Calculated properties

Task: estimate the r2SCAN result for the Hf-Rh-Au compound HfRhAu2 (space group P4/mmm).
Answer: energy of formation -0.5 eV/atom

Task: estimate the SCAN result for TiSiSb (space group P4/nmm) (remark: doubtful: it includes the strain energy of another functional's geometry).
Answer: energy of formation -0.5 eV/atom